First-principles data

We ran DFT (r2SCAN) on Sr3AgGa2 (#65) and found that its 400–700 nm absorption cross section per volume of a sphere in water in the small-particle limit is 33 μm²/μm³ and its 700–1350 nm absorption cross section per volume of a sphere in water in the small-particle limit is 6.0 μm²/μm³. When CaCuSi2 (P21/m) is calculated with DFT (r2SCAN), the 400–700 nm absorption cross section per volume of a sphere in water in the small-particle limit is 12 μm²/μm³ and the 700–1350 nm absorption cross section per volume of a sphere in water in the small-particle limit is 6.8 μm²/μm³. We ran DFT (r2SCAN) on Y3SnN2 (P63/mmc) and found that its 400–700 nm absorption cross section per volume of a sphere in water in the small-particle limit is 27 μm²/μm³ and its 700–1350 nm absorption cross section per volume of a sphere in water in the small-particle limit is 6.1 μm²/μm³. We ran DFT (r2SCAN) on SrCuAs2 (#63) and found that its 400–700 nm absorption cross section per volume of a sphere in water in the small-particle limit is 22 μm²/μm³ and its 700–1350 nm absorption cross section per volume of a sphere in water in the small-particle limit is 5.8 μm²/μm³. We ran DFT (r2SCAN) on ScZr2Ga2 (#127) and found that its 400–700 nm absorption cross section per volume of a sphere in water in the small-particle limit is 19 μm²/μm³ and its 700–1350 nm absorption cross section per volume of a sphere in water in the small-particle limit is 5.4 μm²/μm³. We ran DFT (r2SCAN) on Sc5Co4Sn (#123) and found that its 400–700 nm absorption cross section per volume of a sphere in water in the small-particle limit is 11 μm²/μm³ and its 700–1350 nm absorption cross section per volume of a sphere in water in the small-particle limit is 5.7 μm²/μm³. When Sr3Ir2Ge4 (#12) is calculated with DFT (r2SCAN), the 400–700 nm absorption cross section per volume of a sphere in water in the small-particle limit is 16 μm²/μm³ and the 700–1350 nm absorption cross section per volume of a sphere in water in the small-particle limit is 7.5 μm²/μm³. When TaNbAl6 (#123) is calculated with DFT (r2SCAN), the 400–700 nm absorption cross section per volume of a sphere in water in the small-particle limit is 5.9 μm²/μm³ and the 700–1350 nm absorption cross section per volume of a sphere in water in the small-particle limit is 1.7 μm²/μm³. We ran DFT (r2SCAN) on Pd5Te7 (#12) and found that its 400–700 nm absorption cross section per volume of a sphere in water in the small-particle limit is 22 μm²/μm³ and its 700–1350 nm absorption cross section per volume of a sphere in water in the small-particle limit is 3.5 μm²/μm³. We ran DFT (r2SCAN) on Cu3ZnTe4 (#215) and found that its 400–700 nm absorption cross section per volume of a sphere in water in the small-particle limit is 28 μm²/μm³ and its 700–1350 nm absorption cross section per volume of a sphere in water in the small-particle limit is 11 μm²/μm³. We ran DFT (r2SCAN) on La2Ru5Ga9 (I4/mmm) and found that its 400–700 nm absorption cross section per volume of a sphere in water in the small-particle limit is 12 μm²/μm³ and its 700–1350 nm absorption cross section per volume of a sphere in water in the small-particle limit is 4.0 μm²/μm³. We ran DFT (r2SCAN) on FeAu3 (#123) and found that its 400–700 nm absorption cross section per volume of a sphere in water in the small-particle limit is 23 μm²/μm³ and its 700–1350 nm absorption cross section per volume of a sphere in water in the small-particle limit is 3.4 μm²/μm³. We ran DFT (r2SCAN) on LaPtCuGe2 (#119) and found that its 400–700 nm absorption cross section per volume of a sphere in water in the small-particle limit is 18 μm²/μm³ and its 700–1350 nm absorption cross section per volume of a sphere in water in the small-particle limit is 8.1 μm²/μm³. When CaNb3Se6 (#193) is calculated with DFT (r2SCAN), the 400–700 nm absorption cross section per volume of a sphere in water in the small-particle limit is 8.7 μm²/μm³ and the 700–1350 nm absorption cross section per volume of a sphere in water in the small-particle limit is 0.36 μm²/μm³. We ran DFT (r2SCAN) on Hf5Ru6Ga (#71) and found that its 400–700 nm absorption cross section per volume of a sphere in water in the small-particle limit is 9.1 μm²/μm³ and its 700–1350 nm absorption cross section per volume of a sphere in water in the small-particle limit is 3.6 μm²/μm³. We ran DFT (r2SCAN) on CrRh5Zn2 (#139) and found that its 400–700 nm absorption cross section per volume of a sphere in water in the small-particle limit is 9.2 μm²/μm³ and its 700–1350 nm absorption cross section per volume of a sphere in water in the small-particle limit is 2.8 μm²/μm³. When Ni3CoS4 (#215) is calculated with DFT (r2SCAN), the 400–700 nm absorption cross section per volume of a sphere in water in the small-particle limit is 32 μm²/μm³ and the 700–1350 nm absorption cross section per volume of a sphere in water in the small-particle limit is 7.5 μm²/μm³. When Sr2RhAg (#11) is calculated with DFT (r2SCAN), the 400–700 nm absorption cross section per volume of a sphere in water in the small-particle limit is 21 μm²/μm³ and the 700–1350 nm absorption cross section per volume of a sphere in water in the small-particle limit is 6.4 μm²/μm³. When WCrSi4 (P4/mmm) is calculated with DFT (r2SCAN), the 400–700 nm absorption cross section per volume of a sphere in water in the small-particle limit is 4.0 μm²/μm³ and the 700–1350 nm absorption cross section per volume of a sphere in water in the small-particle limit is 1.6 μm²/μm³. When LaRhPd4 (#65) is calculated with DFT (r2SCAN), the 400–700 nm absorption cross section per volume of a sphere in water in the small-particle limit is 15 μm²/μm³ and the 700–1350 nm absorption cross section per volume of a sphere in water in the small-particle limit is 4.6 μm²/μm³. We ran DFT (r2SCAN) on NbRhIrZn (#119) and found that its 400–700 nm absorption cross section per volume of a sphere in water in the small-particle limit is 7.9 μm²/μm³ and its 700–1350 nm absorption cross section per volume of a sphere in water in the small-particle limit is 3.8 μm²/μm³. We ran DFT (r2SCAN) on CaPd4Zn2Al (#166) and found that its 400–700 nm absorption cross section per volume of a sphere in water in the small-particle limit is 31 μm²/μm³ and its 700–1350 nm absorption cross section per volume of a sphere in water in the small-particle limit is 4.7 μm²/μm³. When Ni6GeSi (#123) is calculated with DFT (r2SCAN), the 400–700 nm absorption cross section per volume of a sphere in water in the small-particle limit is 22 μm²/μm³ and the 700–1350 nm absorption cross section per volume of a sphere in water in the small-particle limit is 4.4 μm²/μm³. When Ag3Ga2Al4 (P-1) is calculated with DFT (r2SCAN), the 400–700 nm absorption cross section per volume of a sphere in water in the small-particle limit is 7.8 μm²/μm³ and the 700–1350 nm absorption cross section per volume of a sphere in water in the small-particle limit is 1.6 μm²/μm³. We ran DFT (r2SCAN) on MgSn5 (#12) and found that its 400–700 nm absorption cross section per volume of a sphere in water in the small-particle limit is 4.3 μm²/μm³ and its 700–1350 nm absorption cross section per volume of a sphere in water in the small-particle limit is 1.2 μm²/μm³. We ran DFT (r2SCAN) on Th2CoNi (#11) and found that its 400–700 nm absorption cross section per volume of a sphere in water in the small-particle limit is 12 μm²/μm³ and its 700–1350 nm absorption cross section per volume of a sphere in water in the small-particle limit is 4.1 μm²/μm³. When VWCr2 (#225) is calculated with DFT (r2SCAN), the 400–700 nm absorption cross section per volume of a sphere in water in the small-particle limit is 7.6 μm²/μm³ and the 700–1350 nm absorption cross section per volume of a sphere in water in the small-particle limit is 4.5 μm²/μm³. We ran DFT (r2SCAN) on Mn2FeSnN (P4/mmm) and found that its 400–700 nm absorption cross section per volume of a sphere in water in the small-particle limit is 16 μm²/μm³ and its 700–1350 nm absorption cross section per volume of a sphere in water in the small-particle limit is 5.3 μm²/μm³. When Au2GaGe (#160) is calculated with DFT (r2SCAN), the 400–700 nm absorption cross section per volume of a sphere in water in the small-particle limit is 9.5 μm²/μm³ and the 700–1350 nm absorption cross section per volume of a sphere in water in the small-particle limit is 1.9 μm²/μm³. When Co2ZnAl (#225) is calculated with DFT (r2SCAN), the 400–700 nm absorption cross section per volume of a sphere in water in the small-particle limit is 22 μm²/μm³ and the 700–1350 nm absorption cross section per volume of a sphere in water in the small-particle limit is 5.8 μm²/μm³. When Nb2Pd9Sb (P4/mmm) is calculated with DFT (r2SCAN), the 400–700 nm absorption cross section per volume of a sphere in water in the small-particle limit is 9.8 μm²/μm³ and the 700–1350 nm absorption cross section per volume of a sphere in water in the small-particle limit is 3.1 μm²/μm³. When Ti4NbRu3 (#47) is calculated with DFT (r2SCAN), the 400–700 nm absorption cross section per volume of a sphere in water in the small-particle limit is 9.3 μm²/μm³ and the 700–1350 nm absorption cross section per volume of a sphere in water in the small-particle limit is 4.4 μm²/μm³.